Q: What does r2SCAN ΔSCF on r2SCAN+rVV10 geometries give for a C atom (in a molecule with no bond to the surface; bonded to 3 H and Si; one of 3 alike) of intact adsorbed SiMe3(OEt) on hydroxyl-terminated α-Al2O3(0001) at a bridging OH coverage of 15.3 nm⁻² (areal coverage of 0.73 per square nanometer) (remark: its lab check passed, but had no case like this)?
A: The EB(C 1s) (adsorbate-free surface E_vac = 0, calibrated to one experimental line) is 288.98 eV.

Q: What does HSE06+D3(BJ) give for V_S with NH added near the interface between amorphous HfO2 and monolayer WS2 (distance to interface 1 = 1.5 Å, in 1L-WS2) (remark: one site in one model; the passivant doesn't stay bonded at the defect; includes a wider rearrangement of the stack; not checked against measurements)?
A: The passivation reaction energy (negative if exothermic) exchanging atoms with N2 molecules and H2 molecules (Fermi level at mid-gap of monolayer WS2) is -3.58 eV and the passivation reaction energy (negative if exothermic) from NH3, releasing H2 (Fermi level at mid-gap of monolayer WS2) is -2.46 eV.

Task: estimate the finite-field PBEsol result for those unreacted O-H bonds that were held in place (2 per cell) around the step O-H* + Si(nPr)(OMe)3 → O-Si(OMe)3* + C3H8 on amorphous SiO2 surface model (OH coverage = 4.1 nm⁻²) (1.5 nm² per periodic cell) (remark: not checked against measurements; one small patch, and a learned potential made the glass; each bond is taken as a local mode).
Answer: total IR absorption intensity of these bonds' stretches in the step's initial state (E-field along the surface normal) 22 km/mol

Task: estimate the r2SCAN ΔSCF on r2SCAN+rVV10 geometries result for a C atom (bonded to H and 2 C, and to C of the surface) of intact adsorbed acetylacetone (enol) on bare diamond(100) with an (2×1) reconstruction of symmetric dimers (areal coverage of 0.99 per square nanometer) (remark: not checked against measurements; at best metastable, as a reacted form is lower).
Answer: C 1s XPS chemical shift vs. C bonded to H and 2 C in the free acetylacetone (Hacac) molecule 0.13 eV, initial-state part of the C 1s shift (relative to C bonded to H and 2 C in gaseous Hacac) 1.80 eV and final-state (screening) part of the C 1s shift (relative to C bonded to H and 2 C in gaseous Hacac) -1.67 eV

Q: What does r²SCAN give for an O atom (bonded to 2 In and 1 Zn; to 3 In and 1 Zn without the defect; 3.90 Å from the defect) at an O vacancy holding one H (charge +1; as H on metal; the missing O was bonded to 3 In and 1 Zn; nearest metals In at 2.2 Å, In at 2.3 Å, Zn at 2.7 Å, In at 2.7 Å and Zn at 3.6 Å) in In-Ga-Zn oxide (amorphous, 10:1:1 metal atomic ratio) (remark: not checked against measurements; a learned potential made the glass; without the cell's charged background, about 0.2 eV higher per unit of positive charge; with the core hole its sign may differ)?
A: The initial-state O 1s core-level shift (CLS) from the mean O binding energy in the defect-free film is -0.16 eV and the initial-state O 1s core-level binding energy shift relative to the same atom in the defect-free structure is -0.29 eV.

Task: estimate the r2SCAN with a full core hole result for an O atom (neighbours Ga at 1.84 Å (which has 4 O), Ga at 1.85 Å (4 O), Ga at 2.00 Å (5 O)) in amorphous Ga-Zn oxide (Ga:Zn = 2:1) (defect-free, quenched sample 8, 1 eV broadening, energy scale calibrated to ZnO's measured peak) (remark: not checked against measurements; a learned potential made the glass).
Answer: peak absorption cross section at the oxygen K edge (1st peak out of 3) 1.25 Mb, O K-edge absorption cross section at the 2nd of 3 peaks 0.95 Mb and maximum cross-section of the 3rd of 3 peaks in the O K-edge absorption spectrum 0.42 Mb

Q: What does rev-vdW-DF2 give for an ordered monolayer of the amine C6H7N (R-NH2 → RNH2*, R = phenyl) on (111) face of bare aluminum (3.63 molecules/nm², 1 per cell) (remark: not checked against measurements; a thicker slab binds a little more weakly)?
A: The ΔE_rxn per molecule (vs uncoated surface + gas, negative if favourable) is -0.83 eV and the grafting energy per unit area from the vapour onto the ungrafted surface (negative = favourable) is -3.0 eV/nm².

Task: estimate the LC-ωPBE-D3(BJ)/SMD//B3LYP-D4 result for the cleavage by OH⁻ with N(CH3)4⁺ of the Si–O bond of Si(NH2)3–OSiH3, a silicon oxynitride cluster, in aqueous medium (1 M pre-complexed etchant, +3 explicit H2O, associative route) (remark: this method missed its lab check).
Answer: Gibbs free energy barrier at 25 °C (largest rise from the reactants or any preceding minimum) 59.7 kJ mol⁻¹ and log₁₀(k_TST/s⁻¹) per bond (25 °C, [preassociated etchant] = 1 M) 2.3

Q: What does r2SCAN with half a core hole give for an O atom (of a hydroxyl; neighbours Ga at 1.88 Å (which has 4 O), In at 2.15 Å (6 O); H at 0.975 Å; 0.98 Å from the defect) at interstitial H (charge +1; as a hydroxyl; nearest metals Ga at 2.4 Å, Ga at 2.6 Å, In at 2.7 Å, Ga at 2.8 Å and Ga at 3.0 Å) in In-Ga-Zn oxide (amorphous, 2:3:1 metal atomic ratio) (remark: such values missed their lab check; a learned potential made the glass)?
A: The defect-induced shift of the same atom's O K-edge onset is 2.16 eV and the O K-edge NEXAFS centroid shift referenced to the same atom without the defect is 1.25 eV.

Q: What does r2SCAN with half a core hole give for an O atom (neighbours Ga at 1.89 Å (which has 6 O), Ga at 1.89 Å (4 O), Ga at 1.94 Å (4 O)) in a-Ga-Zn-O (cation ratio Ga:Zn = 5:1) (no defects, quench #6, broadening = 1 eV, energy calibrated to expt. ZnO peak) (remark: not checked against measurements; a learned potential made the glass)?
A: The peak absorption cross section at the oxygen K edge (1st peak out of 4) is 1.14 Mb, the O K-edge absorption cross section at the 2nd of 4 peaks is 1.08 Mb, the maximum cross-section of the 3rd of 4 peaks in the O K-edge absorption spectrum is 0.91 Mb and the absolute height of the 4th of 4 oxygen K-edge XAS peaks is 0.50 Mb.

Task: estimate the RPBE//rev-vdW-DF2 result for the reaction SiH2Cl2* → SiH2Cl* + Cl* on Si-terminated TaSi2(10-12) precovered with 9.2 Cl per nm² (slab cell with a surface area of 1.53 nm²) (remark: the surface itself rearranges; the layer rearranges into a lower form than its reference; it may split as it lands; the layer has a lower arrangement that the search missed; counts from the reactant's rearranged layer; the top may be too high, as its layer is in a higher form than the reactant's; may include a further rebuilding of the surface; the layer is metastable; only an estimate, as no saddle converged; the reactant is unbound in this method, so this means little).
Answer: activation energy from the adsorbed reactant 4.03 eV

Q: What does r²SCAN give for F incorporated on the As sublattice (F_As) in zinc-blende GaAs (F-43m, #216) (charge +2, C2v symmetry, atom: the defect's F, with 2 Ga as neighbours)?
A: The largest eigenvalue of the on-site force-constant matrix (all other atoms held fixed) is 3.44 eV/Å², the on-site IFC (intermediate axis, other atoms fixed) is 2.94 eV/Å² and the smallest eigenvalue of the on-site force-constant matrix with all other atoms held fixed is 1.72 eV/Å².